Simulation summary

According to r²SCAN, LaFeN2 (I-42d) has a max. atomic moment of 3.22 Bohr magnetons, a saturation magnetization of 0.00 T and an E(lowest non-FM order) − E(FM) of -491 meV per magnetic atom.

According to r²SCAN, ZrRuO4 (P2/c) has a volume of 11.5 Å³ per atom.

According to r²SCAN, LaFe4Al8 (P1) has a max. atomic moment of 2.75 Bohr magnetons, a saturation magnetization of 0.49 T, an abs((N_↑ − N_↓)/(N_↑ + N_↓)) at E_F of 35 % and an E(lowest non-FM order) − E(FM) of 5 meV per magnetic atom.

At the r²SCAN level, Mn6N (C2/m) shows a G-modulus of 69 GPa and a Young's modulus of 163 GPa.

At the r²SCAN+U level, LiNiMnO4 (Imma) shows a volumetric mass density of 4.57 g/cm3 and an energy relative to competing phases of 10 meV per atom.

At the r²SCAN+rVV10 level, Ru2WO7 (P2_1) shows a formation energy per atom of -1.63 eV/atom.

At the r²SCAN level, KBaBi2CrTc3O12 (R3) shows a max. atomic moment of 2.30 Bohr magnetons, a saturation magnetization of 0.00 T and an E(lowest non-FM order) − E(FM) of -173 meV per magnetic atom.

At the r²SCAN+rVV10 level, HfInBiSe (Cm) shows a volumetric mass density of 9.55 g/cm3, an energy relative to competing phases of 43 meV per atom, a cohesive energy E_c of 4.31 eV/atom and a density of states at the Fermi level of 0.19 per eV per atom.